Calculated properties

| formula | space group | system | functional | remark | ¹⁷O quadrupolar coupling constant CQ [MHz] | N↑ − N↓ in the atom's Voronoi cell [electrons] |
|---|---|---|---|---|---|---|
| α-quartz silica | P3_221 | complex of a tin atom occupying a silicon lattice site and a vacant oxygen site, charge +1, spin 1/2, about C1 symmetry, nucleus: O with 1 Si at 1.60 Å and 1 Sn at 1.95 Å, 1.95 Å from the atom with the most spin | r2SCAN on HSE06 geometries | this charge is never the stable one | -5.12 | 0.123 |
| monoclinic hafnium oxide | - | iron interstitial, charge -1, spin 1/2, about C1 symmetry, nucleus: O with 1 Fe at 2.02 Å and 3 Hf at 2.11 to 2.15 Å, 2.02 Å from the atom with the most spin | r2SCAN on HSE06 geometries | - | -1.63 | 0.010 |
| α-alumina | R-3c | complex of a carbon atom occupying an aluminum lattice site and a native oxygen interstitial, charge +2, spin 1/2, about C1 symmetry, nucleus: O with 1 O at 1.40 Å and 3 Al at 1.93 to 2.09 Å, 3.22 Å from the atom with the most spin | r2SCAN on HSE06 geometries | - | -18.1 | 0.031 |